Calculations on a (110) slab of CoRu3WSi5 in #99 (thickness t = 6.2 Å) with r²SCAN+rVV10 (remark: doubtful: the k-mesh, or the interpolation on it, may be too coarse) yield a work function Φ of 4.92 eV. With r²SCAN+SOC, we obtain for a (11-20) slab of MoV6 in #148 (thickness t = 11.1 Å) a work function Φ of 4.15 eV. Calculations on a (001) slab of AlMg5Ca6 in #71 (thickness t = 8.2 Å) with DFT (PBEsol) yield a work function Φ of 3.24 eV. With DFT (r2SCAN), we obtain for a (010) slab of Al5Pd2Ba in #71 (thickness t = 14.6 Å) a work function Φ of 3.38 eV. Calculations on the (0001) surface of Co2Ga2Sn in P-3m1 (9.7 Å film) with DFT (PBEsol) yield a work function Φ of 4.73 eV. Calculations on a (10-10) slab of Mo3CsTe3 in #176 (thickness t = 8.7 Å) with rev-vdW-DF2 (remark: doubtful) yield a work function Φ of 2.94 eV. Calculations on a 2D slab of ordered GeSe0.5Te0.5 in #160 (2-layer stack) with hybrid DFT (HSE06) (remark: doubtful: the run may have ended in a false, metastable or unconverged electronic or spin state) yield a work function Φ of 3.15 eV. With hybrid DFT (HSE06), we obtain for a (101) slab of RuCr2V3 in #123 (thickness t = 5.5 Å) a work function Φ of 3.86 eV.